First-principles data

hexagonal KSc₂InSe₄ (P6₃/mmc, No. 194) by r²SCAN+rVV10 → magnetic moment 0.00 μB/atom
Pb2HfO4 (P21/c) by PBE → magnetic moment 0.00 μB/atom
tetragonal Rb₂PdBr₄ (P4/mmm, No. 123) by r²SCAN+rVV10 → magnetic moment 0.00 μB/atom
rhombohedral Ra₂PbMoO₆ (R-3, No. 148) by r2SCAN → magnetic moment 0.00 μB/atom
Ti9Sn2B2S6 (P-6m2) by PBE → magnetic moment 0.00 μB/atom
tetragonal BaCuGe₃ (I4mm, No. 107) by r2SCAN → magnetic moment 0.00 μB/atom
NaCaPt2P2 (Pmc21) by r2SCAN → magnetic moment 0.00 μB/atom
tetragonal CrMoO₄ (P-42₁m, No. 113) by r2SCAN → magnetic moment 0.67 μB/atom
tetragonal BaAgZnSb₂ (P4/nmm, No. 129) by r2SCAN → magnetic moment 0.00 μB/atom
NaRh2O4 (Fd-3m) by r2SCAN (remark: the magnetic order is undecided) → magnetic moment 0.14 μB/atom
hexagonal RaTe (P6₃/mmc, No. 194) by r²SCAN+rVV10 → magnetic moment 0.00 μB/atom
trigonal Li₇O₂F₃ (P3m1, No. 156) by r2SCAN → magnetic moment 0.00 μB/atom